Computed values

Formula & Case & Functional & Remark & Result \\
\hline
Si* on Pd(111) & 1.7 Si atoms/nm², most stable site & RPBE on rescaled rev-vdW-DF2 geometries & the same calculation in rev-vdW-DF2 missed its lab check on pure metals & adsorption energy (Si taken from solid Si, negative if exothermic) -1.17 eV \\
atomic C on the Ni-terminated δ-Ni2Si(100) surface & axes b < a < c, 1.9 C atoms/nm², most stable site & rev-vdW-DF2 & this method missed its lab check on pure metals; the clean slab may be magnetic & adsorption energy (C taken from gaseous CH4 minus 2 H2, negative if exothermic) 2.49 eV \\
one O2 molecule on free-standing monolayer hexagonal BN with a 13-atom nanopore (the three rings meeting at one B) whose 9 rim atoms each bear a single H & - & rev-vdW-DF2 on r2SCAN+rVV10 geometries & r2SCAN+rVV10 missed its lab check on the few such cases measured & adsorption energy (in its physisorption well, negative if bound) -0.104 eV \\
bare GaAs(110) surface & reaction As4(g) → As4* (adsorption of a growth species), 1.35 nm² cell & RPBE//r2SCAN+rVV10 & not checked against measurements & adsorption energy (negative if bound) 0.17 eV \\
one N2 molecule on free-standing monolayer 1H-MoS2 with a vacancy of one Mo and three of its S neighbours (cut from the upper face) & - & r2SCAN+rVV10 & r2SCAN+rVV10 missed its lab check on the few such cases measured; the defect has reconstructed, with an atom moved to another site & adsorption energy (in its physisorption well on the upper side, negative if bound) -0.143 eV \\
P adsorbed on Al-terminated Al3Ti(110) & 1.4 P atoms/nm², most stable site & BEEF-vdW on rescaled rev-vdW-DF2 geometries & the same calculation in rev-vdW-DF2 missed its lab check on pure metals & adsorption energy (P taken from gaseous PH3 minus 3/2 H2, negative if exothermic) -0.95 eV \\
bare GaSb(110) surface & reaction Sb2(g) → Sb2* (adsorption of a growth species), 1.58 nm² cell & r2SCAN+rVV10 & not checked against measurements & adsorption energy (negative if bound) -2.00 eV \\
clean Si(111)-2×2 with adatoms & reaction GaCH3(g) → GaCH3* (adsorption of a growth species), 1.54 nm² cell & HSE06-D3(BJ)//r2SCAN+rVV10 & not checked against measurements; includes a rearrangement of the surface & adsorption energy (negative if bound) -2.50 eV \\
atomic S adsorbed on stepped Rh(211) & 1.4 S atoms/nm², most stable site & rev-vdW-DF2 & this method missed its lab check on pure metals & adsorption energy (S taken from gaseous H2S minus H2, negative if exothermic) -2.68 eV \\
clean InP(001)-2×4 mixed-dimer model & reaction InCl(g) → InCl* (adsorption of a growth species), 2.77 nm² cell & RPBE//r2SCAN+rVV10 & not checked against measurements & adsorption energy (negative if bound) -0.59 eV \\
system of one Ar atom and an unsupported 1H-MoSe2 monolayer with one vacant Se site in its upper face & - & r2SCAN+rVV10 & r2SCAN+rVV10 missed its lab check on the few such cases measured & adsorption energy (in its physisorption well on the upper side, negative if bound) -0.152 eV; adsorption energy (in its physisorption well on the way out below, negative if bound) -0.089 eV \\
one H2O molecule on free-standing graphene with a trivacancy & - & rev-vdW-DF2 on r2SCAN+rVV10 geometries & r2SCAN+rVV10 missed its lab check on the few such cases measured; the molecule can also react with the sheet & adsorption energy (in its physisorption well, negative if bound) -0.162 eV \\
Si* on Cu(110) & 1.8 Si atoms/nm², most stable site & RPBE on rescaled rev-vdW-DF2 geometries & the same calculation in rev-vdW-DF2 missed its lab check on pure metals & adsorption energy (Si taken from solid Si, negative if exothermic) -0.17 eV \\
clean AlAs(001) c(4×4)β & reaction As4(g) → As4* (adsorption of a growth species), 1.28 nm² cell & r2SCAN+rVV10 & not checked against measurements & adsorption energy (negative if bound) -0.58 eV \\